DFT results

compound & system & theory & remark & initial-state O 1s core-level shift (CLS) from the mean O binding energy in the defect-free film [eV] & defect-induced initial-state shift in the O 1s binding energy of the same atom [eV] \\
\hline
amorphous 10:1:1 indium-gallium-zinc oxide & O atom (bonded to 2 In and 1 Ga; 3.88 Å from the defect) at interstitial H (charge +1; as a hydroxyl; nearest metals In at 2.5 Å, In at 2.6 Å, In at 2.6 Å, In at 2.7 Å and In at 3.2 Å) & DFT-r2SCAN & not checked against measurements; a learned potential made the glass; without the cell's charged background, about 0.2 eV higher per unit of positive charge; with the core hole its sign may differ & -0.27 & 0.09 \\
amorphous InZnO_x (In/Zn = 5/1) & O atom (bonded to 3 In and 1 Zn; 2.89 Å from the defect) at an O vacancy holding two H (charge +2; as one H on metal and a hydroxyl; the missing O was bonded to 3 In; nearest metals In at 2.0 Å, In at 2.1 Å, In at 2.3 Å, Zn at 3.4 Å and In at 3.6 Å) & DFT-r2SCAN & not checked against measurements; a learned potential made the glass; without the cell's charged background, about 0.2 eV higher per unit of positive charge; with the core hole its sign may differ & -0.15 & 0.12 \\
amorphous In-Zn oxide (In:Zn = 1:3) & O atom (bonded to 2 In and 2 Zn; 2.81 Å from the defect) at an O vacancy holding two H (charge 0; as two H on metals; the missing O was bonded to 3 In and 1 Zn; nearest metals In at 1.7 Å, Zn at 2.3 Å, In at 2.4 Å, In at 2.7 Å and In at 3.6 Å) & DFT-r2SCAN & not checked against measurements; a learned potential made the glass; with the core hole its sign may differ & 0.02 & -0.03 \\
amorphous 2:1:3 indium-gallium-zinc oxide & O atom (bonded to 2 In and 1 Ga; 3.91 Å from the defect) at interstitial H (charge -1; as a hydroxyl; nearest metals Zn at 2.3 Å, Zn at 2.4 Å, Zn at 2.5 Å, Zn at 2.6 Å and In at 2.8 Å) & DFT-r2SCAN & not checked against measurements; a learned potential made the glass; metals trap two of the electrons, and in HSE06 such forms are almost never as stable as charge +1; includes a lasting rearrangement of the glass; without the cell's charged background, about 0.2 eV higher per unit of positive charge; with the core hole its sign may differ & 0.30 & 0.16 \\
amorphous GaZnO_x (Ga/Zn = 5/1) & O atom (bonded to 2 Ga and 1 Zn; 3.06 Å from the defect) at an O vacancy holding one H (charge +1; as H on metal; the missing O was bonded to 2 Ga and 1 Zn; nearest metals Ga at 2.0 Å, Ga at 2.0 Å, Zn at 2.6 Å, Ga at 3.1 Å and Ga at 3.3 Å) & DFT-r2SCAN & not checked against measurements; a learned potential made the glass; without the cell's charged background, about 0.2 eV higher per unit of positive charge; with the core hole its sign may differ & 0.46 & 0.36 \\
amorphous 1:3:2 indium-gallium-zinc oxide & O atom (bonded to 2 Ga and 1 Zn; 1.67 Å from the defect) at interstitial H (charge +1; as a hydroxyl; nearest metals Ga at 2.4 Å, Ga at 2.5 Å, Ga at 2.5 Å, Zn at 2.6 Å and In at 3.1 Å) & DFT-r2SCAN & not checked against measurements; a learned potential made the glass; without the cell's charged background, about 0.2 eV higher per unit of positive charge; with the core hole its sign may differ & 0.74 & 0.60 \\
amorphous 1:3:6 indium-gallium-zinc oxide & O atom (bonded to 1 In and 3 Zn; 3.92 Å from the defect) at interstitial H (charge -1; as H on metal; nearest metals Zn at 1.6 Å, Zn at 1.9 Å, Zn at 2.7 Å, Ga at 2.9 Å and Zn at 3.3 Å) & DFT-r2SCAN & not checked against measurements; a learned potential made the glass; usually not the lowest form at this charge; includes a lasting rearrangement of the glass; without the cell's charged background, about 0.2 eV higher per unit of positive charge; with the core hole its sign may differ & -0.16 & -0.19 \\
amorphous 2:3:1 indium-gallium-zinc oxide & O atom (bonded to 1 In and 2 Ga; 3.67 Å from the defect) at interstitial H (charge -1; as a hydroxyl; nearest metals Ga at 2.4 Å, Ga at 2.8 Å, Zn at 2.8 Å, In at 2.9 Å and In at 3.1 Å) & DFT-r2SCAN & not checked against measurements; a learned potential made the glass; it may ionize in a larger cell; metals trap two of the electrons, and in HSE06 such forms are almost never as stable as charge +1; includes a lasting rearrangement of the glass; without the cell's charged background, about 0.2 eV higher per unit of positive charge; with the core hole its sign may differ & 0.70 & 0.13 \\